First-principles data

When the reaction O-H* + Ru(PhEt)(Et-chd) → O-Ru(PhEt)(Et-chd·H)* (Ru(PhEt)(Et-chd) = (1-ethyl-1,4-cyclohexadiene)(ethylbenzene)ruthenium) at a full inhibitor layer of (dimethylamino)trimethylsilane (bound by SiMe3(NMe2) + H* → SiC3H9* + C2H7N; 0.7 per nm²) on methylated amorphous SiO2 (a model of SiOCH), with 2.8 Si-CH3 and 1.4 OH per nm² (1.45 nm² cell) is calculated with r²SCAN+rVV10 (remark: not checked against measurements; one patch of a glass that a learned potential made; the slab may have a lower form), the reaction energy to the adsorbed products, relative to the separated reactants is -0.14 eV.
We ran r2SCAN meta-GGA on tetragonal P42/nmc HfO$_2$ with Sr substituting 6.25% of the cation sites and charge-compensating vacancies on 3.12% of the O sites (lattice-matched to the polar phase's (001) plane under 0% biaxial strain, own minimum-energy orientation, cation disorder from a single Hf$_{30}$Sr$_2$O$_{62}$ SQS) (remark: not checked against measurements; the tetragonal cell is distorted, and is tetragonal only on average) and found that its calculated band gap (counting any defect levels) is 4.70 eV.
We ran harmonic transition-state theory on RPBE//rev-vdW-DF2 on the reaction SiBrI* → SiI* + Br* on Si-terminated NbSi2(10-12) and found that its log10 of the forward rate constant in s⁻¹ at 200 °C is 10.2, its log10 of the forward rate constant in s⁻¹ at 300 °C is 10.6 and its log10 of the forward rate constant in s⁻¹ at 400 °C is 10.8.
We ran HSE06//r²SCAN+rVV10 on the reaction 1/2 H2(g) → H(surface) on clean p(2×2)-reconstructed Si(100) surface with asymmetric (buckled) dimers after uptake of 10.2 H atoms/nm² (lateral cell area of 1.18 nm²) (remark: r2SCAN+rVV10 missed its lab check on metals; a rebuilt layer, which a real surface needn't reach) and found that its mean ΔE$_{rxn}$ from zero up to this coverage is -0.75 eV and its coverage-averaged reaction energy, 8.5 nm⁻² → this coverage is -0.10 eV.
When gaseous Cu(hfac)(vtms) (name: (hexafluoroacetylacetonato)(vinyltrimethylsilane)copper) is calculated with ωB97M-V without VV10//ωB97X-D3(BJ) (remark: not checked against measurements), the electronic contribution to the mean static polarizability is 27.1 Å3.
We ran r²SCAN+rVV10 on polar orthorhombic (Pca21) Hf0.5Zr0.5O2 with Sr on 6.25% of the cation sites and compensating vacancies on 3.12% of the O sites ((111) film at 0% biaxial strain, one quasi-random Hf15Zr15Sr2O62 cell, single domain, axis 1 the long one and 3 along the polarization as counted from fluorite) (remark: not checked against measurements) and found that its elastic constant C$_{44}$ is 87 GPa, its elastic constant C$_{55}$ is 78 GPa and its elastic constant C$_{66}$ is 105 GPa.
When a pair of neutral Co and Te atoms in vacuum (lowest state found, referenced to the free atoms) is calculated with scalar-relativistic MP2 (remark: not checked against measurements), the interatomic potential at 0.3 Å is 8729.8 eV, the interatomic potential at 0.9 Å is 253.9 eV, the interatomic potential at 1 Å is 158.3 eV, the interatomic potential at 1.1 Å is 97.08 eV, the interatomic potential at 1.2 Å is 59.57 eV and the interatomic potential at 1.3 Å is 38.51 eV.
We ran r²SCAN-D4//PBE0-D3(BJ) on the gas-phase reaction AsH2(OMe) → AsH + MeOH (remark: not checked against measurements; the products need a change of spin) and found that its one-step activation enthalpy at 298 K is 200.5 kJ mol⁻¹.
We ran ωB97M-V/SMD//B3LYP-D4 with 12 explicit outer waters plus a DLPNO-CCSD(T) correction found without them on the aqueous equilibrium [Sc(H2O)7]³⁺ + NH3 ⇌ [Sc(NH3)(H2O)7]³⁺ (remark: the same calculation in ωB97M-V/SMD missed its lab check; the method's mean absolute error on like measurements is 2.3 log units) and found that its log K for binding at 25 °C is 1.5.
When the protolytic elimination of HBr from SiBr$_4$ + HCl to form SiBr$_3$Cl in the gas phase is calculated with CCSD(T)//ωB97X-D3(BJ) (remark: the same calculation in ωB97M-V missed its lab check on activation energies; its basis overbinds saddles with such heavy atoms, so the barrier is probably too low), the enthalpy of activation at 298 K (singlet pathway, from separated reactants) is 172.4 kJ mol⁻¹.
We ran r2SCAN meta-GGA on the complex formed by H in an interstitial position and Cd incorporated on the Ga sublattice in GaP (charge 0, C3v symmetry, local vibrational mode: the highest of 4, mainly a stretch of P-H) and found that its H→D isotope shift of the defect's harmonic vibrational frequency is -720.2 1/cm and its H/D wavenumber ratio in the harmonic approximation on deuteration of the defect is 1.397.
We ran r²SCAN on r²SCAN+rVV10 geometries on intact adsorbed Si2Cl6 on β-Si3N4(0001) with 6.0 NH2 and 6.0 NH per nm² (coverage 0.67 per nm²) and found that its vacuum level (VL) shift due to the adsorbate, referenced to the adsorbate-free surface is 1.44 eV.
We ran r2SCAN meta-GGA on an O atom (bonded to 1 In, 1 Ga and 1 Zn; 3.99 Å from the defect) at interstitial H (charge -1; as a hydroxyl; nearest metals Ga at 2.4 Å, Ga at 2.5 Å, Zn at 2.5 Å, Zn at 3.2 Å and In at 3.4 Å) in low-density a-InGaZnO$_4$ model with ρ = 4.75 g·cm⁻³ (remark: such values missed their lab check; a learned potential made the glass; metals trap two of the electrons, and in HSE06 such forms are almost never as stable as charge +1; includes a lasting rearrangement of the glass; the sign means little, as η is near 1) and found that its C_Q (e²qQ/h) of ¹⁷O is -4.49 MHz and its EFG tensor asymmetry is 0.92.
We ran DFT (PBEsol) on the Os2Al3-type Ru2Al3(110) / 8 O atoms per nm² / Os2Al3-type Ru2Al3(110) junction (listed from the bottom up, close-packed rows parallel) (remark: the same calculation in r2SCAN missed its lab check; an idealized interface; a lower structure may exist) and found that its minimum work of separation is 2.71 J m⁻².
We ran rev-vdW-DF2 on CH2CO adsorbed on Mo(110) and found that its shortest interfacial C–Mo bond, adsorbate C to surface Mo is 2.11 Å, its shortest interfacial O–Mo bond, adsorbate O to surface Mo is 2.10 Å, its longest carbon-hydrogen bond length in the adsorbate is 1.10 Å, its intramolecular C–C bond length of the adsorbed species is 1.41 Å and its C–O bond length in the adsorbate is 1.40 Å.
We ran RPBE + harmonic transition-state theory on rescaled r²SCAN geometries and vibrations on Cl migration by the interstitial mechanism in TiSi2 (space group Fddd) (at rest Cl takes a site of Si and pushes that atom out, with a the shortest axis and c the longest, in the fastest direction, along [001], under 1 bar of Cl2, as if the solution stayed dilute and no compound formed) (remark: not checked against measurements) and found that its log₁₀ of the permeability Φ (atoms m⁻¹ s⁻¹) at 100 °C is -48.9, its log₁₀ of the permeability Φ (atoms m⁻¹ s⁻¹) at 400 °C is -19.5 and its log₁₀ of the permeability Φ (atoms m⁻¹ s⁻¹) at 800 °C is -5.9.
We ran r²SCAN+rVV10 on (0001)-oriented wurtzite-type GaN between Zr(0001) electrodes at zero bias (8 cation planes thick, hcp Zr strained to fit the film, single domain) (remark: the same calculation in HSE06 missed its lab check; an electrode reconstructed; an interface reacted; in GaN, electron barriers came out too high and hole barriers too low) and found that its electron barrier Φ$_e$ at the interface with negative bound polarization charge is 0.52 eV, its φ$_{Bn}$ at the interface where P points from the film into the electrode is 1.84 eV, its p-type SBH (polarization away from the interface) is 1.76 eV and its φ$_{Bp}$ at the interface where P points from the film into the electrode is 0.45 eV.
We ran r2SCAN meta-GGA on single-layer GeS with the SnS-type structure (biaxial strain ε = -2%, relaxation started from a polar configuration) (remark: not checked against measurements) and found that its 2D stress σ along the armchair direction (σ > 0 for tension) is -0.79 N/m and its 2D membrane stress in the zigzag (ZZ) direction (+ tensile, − compressive) is -1.54 N/m.
We ran RPBE//rev-vdW-DF2 on dissociation of adsorbed CH$_3$CH$_2$CH$_2$CH$_3$ into CH$_3$CH$_2$CH$_2$CH$_2$* and H* on Al-terminated θ-CuAl$_2$(001) and found that its apparent activation barrier, referenced to the gas-phase reactant is 1.80 eV.
When the reaction O-H* + Ti(NMe2)4 → O-Ti(NMe2)3* + HNMe2 (Ti(NMe2)4 = tetrakis(dimethylamido)titanium) at a full inhibitor layer of aniline (bound by aniline + OH* → C6H6N* + H2O; 2.7 per nm²) on amorphous TiO$_2$ surface bearing 4.1 OH groups per nm² (1.46 nm² slab cell, gas phase at 10 Pa) is calculated with transition-state theory on HSE06-D3(BJ)//r²SCAN+rVV10 (remark: not checked against measurements; a surface atom is drawn up, over an unknown barrier; one patch of a glass that a learned potential made; the top may be a constrained point on the way into the layer; with estimated vibrations), the log10 k$_r$ (reverse reaction, k$_r$ in s⁻¹) at 250 °C is 4.4.
We ran rev-vdW-DF2 on the CH$_3$NC(CH$_3$)(O)NCH$_3$ adsorbate on Ru(10$\bar{1}$1) and found that its shortest interfacial N–Ru bond, adsorbate N to surface Ru is 2.08 Å, its shortest interfacial O–Ru bond, adsorbate O to surface Ru is 2.06 Å, its longest carbon-nitrogen bond length in the adsorbate is 1.50 Å, its intramolecular C–C bond length of the adsorbed species is 1.52 Å and its C–O bond length in the adsorbate is 1.42 Å.
We ran DD-PBE0 on F_O in amorphous In-Ga-Zn-O (In:Ga:Zn = 3:2:1) (O site with Ga–O = 1.97 Å and In–O = 2.12, 2.19, 2.22 Å before defect formation) (remark: a learned potential made the glass; not checked against measurements; one site in one model) and found that its (+/-) defect level below the bottom of the conduction band is -1.06 eV.
We ran r²SCAN+rVV10 on Pca2₁ Hf$_{0.5}$Zr$_{0.5}$O$_2$ with 6.25% Ti on the cation sites (biaxially strained (-3%) (001) film, single Hf$_{15}$Zr$_{15}$Ti$_2$O$_{64}$ SQS, coherent polarization reversal through the tetragonal structure) and found that its average anion displacement during polarization switching, measured against the cations is 0.628 Å and its average effective charge carried by an anion during switching is -2.07 e.
We ran r²SCAN+rVV10 on a C atom (in C7H9Ru; bonded to 2 H and 2 C) of the adsorbed product of the step O-H* + Ru(EtCp)(dmpd) → O-Ru(EtCp)* + Hdmpd (dmpd = 2,4-dimethylpentadienyl) on hydroxylated monoclinic HfO2(-111), with 2.3 terminal OH and 2.3 bridging OH per nm² (coverage 0.76 per nm²) (remark: the product may have lower forms) and found that its shortest C-H bond distance is 1.09 Å, its d$_{max}$(C–H) is 1.10 Å, its shortest C–C bond is 1.50 Å, its max. C-C bond distance is 1.52 Å and its vertical distance above the highest heavy atom of the adsorbate-free surface is 2.5 Å.